HSE06 predicts that MgCdZn2O4 (R3m) has a mean electron effective mass of 0.28 electron masses.
r2SCAN gives ordered Mg$_{0.5}$Zn$_{0.5}$SiO$_3$ (I222) a mean electron effective mass of 0.49 electron masses.
PBEsol+U predicts that Hf1 O3 Zn1 (R3c) has a mean electron effective mass of 0.39 electron masses.
MS1 gives As1 Na3 Sb2 Sr3 (P$\bar{6}$2m) a mean electron effective mass of 0.21 electron masses.
r2SCAN predicts that SrInAlSe4 (P4/nbm) has a mean electron effective mass of 0.29 electron masses.
r2SCAN gives RbCsI2Se6 (Pm) (remark: doubtful: the gap is so narrow that the bands may be inverted) a mean electron effective mass of 0.33 electron masses.
LDA predicts that Cd3 S1 Se1 Te1 (C222$_1$) has a mean electron effective mass of 0.05 electron masses.
TM predicts that K1 Li1 Mg1 Se2 (I$\bar{4}$m2) has a mean electron effective mass of 0.25 electron masses.
PBEsol predicts that Br2 Cs2 O1 Rb2 (I4/mmm) has a mean electron effective mass of 0.36 electron masses.
r2SCAN predicts that C5 Si7 (P31m) has a mean electron effective mass of 0.34 electron masses.
TASK gives ordered In$_{0.5}$Al$_{0.5}$P$_{0.5}$Sb$_{0.5}$ (P3m1) a mean electron effective mass of 0.14 electron masses.
r2SCAN predicts that B1 N4 P1 Si1 (R3) has a mean electron effective mass of 1.56 electron masses.